We ran HISS on interstitial H in the near-interface region of the HfO2/In-terminated InAs(001) system (2.1 Å into the InAs from interface 1, the upper cation-terminated (001) face of InAs against HfO2, bonded to 1 As at charge +1, bonded to 1 In at charge -1) (remark: one site in one model; one charge is only metastable; the same calculation in HSE06 missed its lab check) and found that its (+1/0) charge transition level above the VBM of InAs is 1.35 eV, its (+1/-1) charge transition level above the VBM of InAs is 1.21 eV and its (0/-1) charge transition level above the VBM of InAs is 1.07 eV.